Simulation summary

Within DFT (PBEsol), La2NiP2 (space group I4/mmm) (-1.5% biaxial strain in the (100) plane) is found to have a lowest Γ-point phonon frequency excluding acoustic modes (imaginary reported as negative) of 53.81 cm⁻¹. ZrRhPdAu (space group #47) (+1.6% [010] uniaxial strain, lateral dimensions fixed) was studied in PET-MAD-S 1.6 (machine-learned potential), where its lowest Γ-point phonon frequency excluding acoustic modes (imaginary reported as negative) equals 107.2 cm⁻¹. Within rVV10, TiSeTe (space group #156) is found to have a lowest Γ-point phonon frequency excluding acoustic modes (imaginary reported as negative) of 99.80 cm⁻¹. Within DFT (r2SCAN), AlBNAs (space group #25) (same cell size and shape as AlBNP) is found to have a lowest Γ-point phonon frequency excluding acoustic modes (imaginary reported as negative) of 203.7 cm⁻¹. Within MACE-MPA-0 (machine-learned potential), HgZn4SSe4 (space group #160) ((10-10) in-plane biaxial strain of -0.5%) is found to have a lowest Γ-point phonon frequency excluding acoustic modes (imaginary reported as negative) of 22.42 cm⁻¹. CdInSbS (space group #160) was studied in PET-OMAD-S (machine-learned potential), where its lowest Γ-point phonon frequency excluding acoustic modes (imaginary reported as negative) equals 39.38 cm⁻¹. CaZrBi2 (space group #166) (+2.4% [1-100] uniaxial strain) was studied in PET-OMat-S (machine-learned potential), where its lowest Γ-point phonon frequency excluding acoustic modes (imaginary reported as negative) equals 83.08 cm⁻¹. MgHgZn2Te4 (space group #156) ((0001) in-plane biaxial strain of -3%) was studied in hybrid DFT (HSE06), where its lowest Γ-point phonon frequency excluding acoustic modes (imaginary reported as negative) equals 25.05 cm⁻¹.